First-principles data

crystal  symmetry  case  experiment  functional  result
MgMnCr4Se8  F-43m  -  -  mBEEF  magnetization M 1.21 Bohr magnetons per atom
Ca2ScWS3O3  P1  -  -  GGA-PBEsol  enthalpy of formation -2.10 eV per atom
BeMgSe2  P-4m2  -  -  r2SCAN+D4  directional harmonic mean hole mass ⟨1/mh*⟩⁻¹ 0.498 mₑ
L12 MnNi3  Pm-3m  +1.6% biaxial strain in the (001) plane, other dimensions held  unstrained MnNi3 (Pm-3m): ordered moment = 3.2 μB (for Mn, ordered alloy)  rSCAN  DOS near EF (about ±0.2 eV) 0.518 states/eV per atom; mean Fermi speed 4.510 10⁵ m/s; spin polarization P close to the Fermi level -33.06 %; largest local magnetic moment (spin contribution) 3.661 μB